compound, symmetry, system, functional, remark, computed band gap [eV], measured
Rb4AuI3, Cmmm, at 6 GPa, HSE, -, 3.91, -
CaMnCl6, "C2, no. 5", -, GW (G₀W₀@r2SCAN), -, 3.49, -
SnCd4Se4Te, R3m, on the lattice of SnGe4Se4Te, HSE, -, 0.00, -
MoNb4CN4, "P3m1, no. 156", -, HISS, -, 0.00, -
Y2ScAlN4, "Pmmm, no. 47", -, DD-r2SCANH, -, 1.54, -
Mg2AgZn3, "R-3m, no. 166", -, HSEsol, -, 0.00, -
TiNb2CN2, "P-3m1, no. 164", -, HSEsol, -, 0.00, -
HfAu4, "I4/m, no. 87", uniaxial strain ε = +0.5% along [001], LDA (VWN), -, 0.00, -
WCu3, P63/mmc, -, vdW-DF3-opt2, -, 0.00, -
Hg2Be2SSe3, P3m1, -, r²SCAN, -, 0.42, -
TaAgPtPd, "I-4m2, no. 119", at the lattice parameters of TaRhPtPd, HSE, -, 0.00, -
Pd2AuIn2, P3m1, -, HSE, -, 0.00, -
Pd3Ni3GeSi2, "P-6, no. 174", -, GGA-PBEsol, -, 0.00, -
ReSeTe, "P3m1, no. 156", at the lattice parameters of CrSeTe, rVV10+SOC, -, 0.00, -
LuCuGe, "P63mc, no. 186", -, HISS+SOC, -, 0.00, -
Na2ZnHfSeS3, "Cm, no. 8", -, HSE, -, 2.73, -
sodium manganese trichloride (NaMnCl3), "R-3, no. 148", (11-20)-plane biaxial strain: -1.5%, HSE, -, 5.23, -
Al2Tl2SSe3, "P3m1, no. 156", (0001)-plane biaxial strain: -3%, optPBE-vdW, doubtful: the gap is so narrow that the bands may be crossed or inverted, 0.09, -
RbZn4P2As, "P4/mmm, no. 123", -, HSE, -, 0.96, -
NaSrZnBi, "Imm2, no. 44", -, HSE, -, 0.43, -
alpha-tellurium(IV) oxide, "P41212, no. 92", (110)-plane biaxial strain: -2%, GGA-PBEsol, -, 2.70, "unstrained TeO2 (α, P41212): optical gap = 3.75 eV"
Sr2SH2, "P-3m1, no. 164", at the lattice parameters of Ba2SH2, GGA-PBEsol, doubtful: two programs disagree under PBEsol, 1.88, -
HfZrMoAu, "F-43m, no. 216", -, optB88-vdW, -, 0.00, -
ScAgCuZn, F-43m, -, HSE, -, 0.00, -